DFT results

Task: estimate the r2SCAN+rVV10 result for C26H46O4 (P-1).
Answer: electron effective mass 3.50 electron masses

Q: What does r²SCAN give for tetragonal Ge4 La2 Rh3 Zn1 (P-4m2)?
A: The reflectance (450 nm) is 42 %, the reflectance (550 nm) is 45 %, the reflectance (633 nm) is 51 % and the reflectance (650 nm) is 52 %.